{"compound": "BaAu2O4", "space_group": "I41/a", "method": "HSE", "calculated min. direct gap [eV]": 3.12, "calculated electronic band gap E_g with SOC included [eV]": 3.02}
{"compound": "N2Y3", "space_group": "R-3m, no. 166", "method": "r2SCAN+rVV10", "energy cost of exfoliation per unit area (ΔE_exf) [meV/Å²]": 145.7, "exfoliation energy per unit area without the van der Waals term [meV/Å²]": 129.10}
{"compound": "SiTe4Tl2Zn", "space_group": "I-42m, no. 121", "method": "r2SCAN+rVV10", "volume per atom [Å³/atom]": 30.2}
{"compound": "Al4Fe3Mn2", "space_group": "C2/m, no. 12", "method": "r²SCAN", "remark": "the magnetic order is undecided", "net magnetization [μB/atom]": 0.00}
{"compound": "AlFe8Sc3", "space_group": "R3m, no. 160", "system": "(01-15) face", "method": "r²SCAN", "specific surface energy [J/m²]": 2.10}
{"compound": "Ba2NiSi3", "space_group": "P-62m, no. 189", "system": "(11-20) face, spin polarization neglected", "method": "r²SCAN", "specific surface energy [J/m²]": 0.66}
{"compound": "ThNbC2", "space_group": "R-3m", "method": "r²SCAN", "volume per atom [Å³/atom]": 14.6}
{"compound": "ordered Sr0.5Ca0.5O", "space_group": "R-3m, no. 166", "method": "r²SCAN", "rigidity modulus [GPa]": 68, "E-modulus [GPa]": 167}
{"compound": "Ge2NiO6Zn", "space_group": "C2/c, no. 15", "method": "HSE", "calculated band gap [eV]": 3.75}
{"compound": "Mg2O3Zn", "space_group": "P-3m1, no. 164", "method": "r2SCAN (on a learned potential's structures, which DFT didn't relax again where its forces were small, with any size correction from that potential's own relaxations)", "remark": "here with no correction for the supercell's size", "migration energy E_m of Cu_i along the easiest route [eV]": 0.135}
{"compound": "Ga2NV3", "space_group": "P4132, no. 213", "system": "(110) face", "method": "r²SCAN", "work function [eV]": 4.39}
{"compound": "Mg3Ir2In2", "space_group": "P63/mmc", "method": "r²SCAN", "volume per atom [Å³/atom]": 18.6}